Formula	Symmetry	Case	Theory	Remark	Result
ZnMoO4	P2/c	As substituting for Zn, 1 in 4	r2SCAN	-	net spin moment of the cell 1 μB
BiIn2Sb3Te9	P1	neutral F at an interstitial site, 30-site supercell, all Δμ = 0 relative to the elemental phases	LDA	doubtful: it includes the strain energy of another functional's geometry	formation energy -2.65 eV
CuZnCr4S8	F222	-	SCAN+rVV10	-	density of states within about 0.4 eV of the Fermi level 0.291 states/eV per atom; spin polarisation near the Fermi level 71.40 %; largest spin moment on one atom 2.897 μB
Sc2ZrNiAu2Al3	Amm2	(010) facet, 6.2 Å thick	r2SCAN	-	computed band gap 0.00 eV
Ba4PdAu	C2/c	-	PBEsol	-	computed band gap 0.00 eV
Tl2ReBr6	C2/m	-	r2SCAN+rVV10	not the ground state	magnetic moment 0.33 μB/atom
IrCoCuSi	F-43m	Pd-on-Cu substitution, 1/8 substitution	r2SCAN	-	substitution energy 1.16 eV
CaMgNiGe2	I-4m2	-	TM	-	density of states within about 0.4 eV of the Fermi level 0.493 states/eV per atom
Fe3Pt2Pd	P4/mmm	(101) facet, 10.4 Å thick	HISS	-	magnetic moment 1.84 μB/atom
Ba2Ag3GaAl4	P-4m2	Mg-on-Ag substitution (4-fold site), 16.7% Mg doping	BEEF-vdW	-	density of states within about 0.4 eV of the Fermi level 0.581 states/eV per atom
MgSc2Fe	P4/mmm	(110) facet, 6.6 Å thick	PBEsol	-	density of states within about 0.2 eV of the Fermi level 1.320 states/eV per atom
Rb2TeBr2Cl2I2	C2/m	-	TASK	-	hole mass (harmonic mean over directions) 1.217 m_e